Calculated properties

With r2SCAN+D4, we obtain for an ultrathin sheet of CuAsF5 (space group C2/c, No. 15) (2 layers) (remark: not the ground state; doubtful) an average electron effective mass of 1.55 m0.
With optB86b-vdW, we obtain for Re substituting for In in delafossite CuInO2 (space group R-3m) (1 in 7) (remark: doubtful: it includes the strain energy of another functional's geometry) a ΔE_sub of 2.6 eV.
Calculations on Cd3AlGa2Bi3Te3 (space group Cm, No. 8) with HISS yield a calculated energy band gap of 0.2 eV.
With r2SCAN-L, we obtain for Mo2W2Cr9 (space group R3m, No. 160) (remark: doubtful: it includes the strain energy of another functional's geometry) a formation energy of 0.1 eV per atom.
Calculations on RuIrO4 (space group Cmmm, No. 65) with PBEsol yield a DOS near EF (about ±0.4 eV) of 0.493 states/eV per atom.
Calculations on Lu4PdAuCu2 (space group Pm) with r²SCAN yield a mean separation ⟨d⟩ between gold and its 9 closest neighbors of 2.894 Å and a mean separation ⟨d⟩ between palladium and its 9 closest neighbors of 2.868 Å.
With r²SCAN, we obtain for Hf4NbMoC5N (space group P1, No. 1) a DOS near EF (about ±0.4 eV) of 0.373 states/eV per atom and an energy relative to the composition-weighted average of Hf4NbMoN6 and Hf4NbMoC6 in their Amm2 forms of -3.676 meV per atom.
Calculations on a neutral Sc-on-Sr antisite defect in Sr2ScRuO6 (space group C2/m, No. 12) (30-atom cell) with r²SCAN (remark: not the ground state; doubtful) yield a net spin magnetisation per cell of 8 μ_B.
Calculations on a (110) slab of Zr2AuB2 (space group Cmmm, No. 65) (12.2 Å film) with r²SCAN yield a specific surface energy of 2.5 J m-2.
With HSE06, we obtain for Ti4Ru5Si (space group P4/mmm, No. 123) (remark: doubtful: it includes the strain energy of another functional's geometry) a formation energy of -1.0 eV per atom.
With HSE06, we obtain for a (100) slab of ordered PbS0.2Se0.4Te0.4 (space group I4mm, No. 107) (9.3 Å film) an average nearest-neighbor distance of 2.894 Å, a film thickness t from the outermost nuclear positions of 6.419 Å and a smallest interatomic separation of 2.682 Å.
Calculations on a (100) slab of YFe4As2 (space group P42/mnm, No. 136) (7.1 Å film) with r²SCAN (remark: doubtful) yield a specific surface energy of 1.5 J m-2.
Calculations on Rb5CuBiSb (space group R3m) with PBEsol yield a formation energy of -0.3 eV per atom.
With HSE03, we obtain for a neutral Rh vacancy in ScRhGa5 (space group P4/mmm) (28-atom cell) a DOS near EF (about ±0.4 eV) of 0.296 states/eV per atom.
Calculations on a (110) slab of V2Ru2Ga (space group Cmcm, No. 63) (8.9 Å film) with LDA yield a DOS near EF (about ±0.2 eV) of 0.849 states/eV per atom.
With MACE-MPA-0 (machine-learned potential), we obtain for a neutral Hf vacancy (site 3 of 3) in Hf3W3C4Si2 (space group P3m1) (48-atom cell, from the pure elements) a defect formation enthalpy ΔHf of 6.0 eV.